First-principles data

magnesium silver antimonide (MgAgSb) (space group I4̄c2), temperature: 900, bands: hse06, carriers: holes, doping: 19 by r2SCAN's bands fitted to HSE06's (with spin-orbit coupling) → band gap of the bands used, in HSE06 with spin-orbit coupling 0.32 eV